Computed values

crystal & system & functional & remark & quadrupole coupling C_Q of ¹⁷O [MHz] \\
\hline
amorphous InGaZnO4 (cooled at 3 K/ps) & O atom (bonded to 3 In and 1 Zn; 3.11 Å from the defect) at interstitial H (charge -1; as a hydroxyl; nearest metals Zn at 2.2 Å, In at 2.6 Å, Ga at 2.6 Å, In at 2.7 Å and In at 2.8 Å) & LAK on r2SCAN geometries & such values missed their lab check; a learned potential made the glass; metals trap two of the electrons, and in HSE06 such forms are almost never as stable as charge +1; includes a lasting rearrangement of the glass & -2.24 \\